Computed values

- tetragonal gallium aluminum phosphide Ga3AlP4 (I-42m, #121), (0 0 1)-oriented surface, terminated by a half layer of Ga over 2 P, from the bulk band edges: HSE06 ionization energy 5.43 eV
- gallium monophosphide, O_{P} defect: HSE06 (remark: shallow levels aren't counted) highest stable charge 1 e, lowest stable charge -1 e
- trigonal CaAs2O6 (P-31m, #162), Mo_{As} defect, growth conditions giving the lowest defect formation energy: r²SCAN with HSE06 band edges formation energy with Fermi level at valence band top (charge +1) -1.60 eV, formation energy with Fermi level at valence band top (charge 0) 1.47 eV, formation energy with Fermi level at valence band top (charge -1) 6.14 eV, formation energy with Fermi level at valence band top (charge -2) 12.29 eV
- AgInTeSe (Cc), (110) surface, ending in Ag over Te, from the bulk band edges: HSE06 electron affinity 4.51 eV
- trigonal bismuth(III) iodide (P-31m, #162), La_{Bi} defect: r²SCAN+rVV10 with HSE06 band edges (remark: further charges may be stable) transition level above valence band (0/-2) 2.77 eV, transition level below conduction band (0/-2) 0.11 eV
- trigonal calcium manganese arsenide CaMn2As2 (P-3m1, #164), (10-11)-oriented surface, terminated by Mn over As, from the bulk band edges: r²SCAN electron affinity 2.97 eV
- tetragonal lutetium disilicate (P43212, #96), (1 0 1)-oriented surface, terminated by O over O, from the bulk band edges: HSE06 ionization energy 8.47 eV
- gallium mononitride, Mo_{Ga} defect: r²SCAN with HSE06 band edges (remark: further charges may be stable) transition level above valence band (+3/+2) 1.01 eV, transition level below conduction band (+3/+2) 2.19 eV, transition level above valence band (+2/+1) 1.40 eV, transition level below conduction band (+2/+1) 1.80 eV